Calculated properties

| crystal | symmetry | theory | crystal density [g/cm^3] | formation energy with respect to competing phases [meV per atom] | cohesive energy [eV per atom] | density of states at the Fermi energy [per eV per atom] |
|---|---|---|---|---|---|---|
| Ti2Nb3C | P-1 | r2SCAN meta-GGA | 6.87 | 94 | 6.33 | 0.84 |
| YPd3Bi3 | Pmm2 | r²SCAN+rVV10 | 10.78 | 135 | 4.11 | 0.25 |